Task: estimate the HSE06 result for orthorhombic Hf2NbGa (Cmcm).
Answer: computed bandgap energy 0.00 eV

Task: estimate the vdW-DF-C09 result for tetragonal Hf2CrNi (P4/mmm).
Answer: magnetic moment 0.28 μ_B/atom

Q: What does r2SCAN give for orthorhombic HgZnSeTe (Pmn2_1) (uniaxially strained by -0.5% along [100])?
A: The average volume per atom is 28.5 Å³/atom.

Task: estimate the PBEsol result for rhombohedral LuInO3 (R3c).
Answer: computed bandgap energy 2.36 eV

Q: What does HSE06 give for tetragonal Sr2Pd3CuBi4 (P-4m2) (remark: doubtful: it includes the strain energy of another functional's geometry)?
A: The heat of formation is -0.65 eV per atom.

Q: What does HSE06+D3 give for C12H24N2S2 (P-1)?
A: The computed bandgap energy is 3.02 eV.

Task: estimate the evGW0@r2SCAN result for monoclinic Mg2SnCdSe4 (C2/m).
Answer: computed E_g^dir 2.345 eV

Task: estimate the PBEsol result for cubic TiScO3 (Pm-3m).
Answer: heat of formation -2.82 eV per atom

Task: estimate the CAM-B3LYP result for triclinic C5H3ClN2O2 (P1) (under 8 GPa pressure).
Answer: computed E_g^dir 6.249 eV

Q: What does PBEsol give for AgCu2PSe4 (I-42m)?
A: The average volume per atom is 21.2 Å³/atom.

Q: What does r2SCAN give for rhombohedral Sb6TeO12 (R-3)?
A: The electron effective mass is 2.00 m₀.

Q: What does AM05 give for orthorhombic Ag3HfH7 (Fmm2)?
A: The computed bandgap energy is 0.33 eV.

Q: What does r2SCAN give for tetragonal Pb2ZrO4 (I4/mmm)?
A: The computed bandgap energy is 2.24 eV.

Task: estimate the PBEsol result for Pt3Ni5 (I-4m2).
Answer: density 14.84 g/cm3, mean distance to the closest neighbouring atom 2.548 Å, cell length a 3.648 Å, c-axis lattice parameter 14.77 Å and ⟨d_NN⟩ (Pt site, 12-fold coordination) 2.603 Å

Task: estimate the PBEsol result for orthorhombic NbNiGe (Pnma) ((001) in-plane biaxial strain of +1%).
Answer: N(E) within ~0.4 eV of E_F 0.611 states/eV per atom, strain-induced change in total energy 2.762 meV/atom and ⟨σ_∥⟩ (tension positive) 3.274 GPa

Task: estimate the SevenNet-l3i5 (machine-learned potential) result for cubic W3Au (Pm-3n) (uniaxially strained by +1.6% along [111]).
Answer: average volume per atom 16.6 Å³/atom